Calculated properties

- ZrPd2P2 in P-3m1: r2SCAN reflection dip wavelength λ_dip 570 nm, R_min at the reflectivity dip 42 %
- Co2NiGa8 in Cmmm: r2SCAN closest Co–Ga contact distance 2.36 Å, closest Ni–Ga contact distance 2.44 Å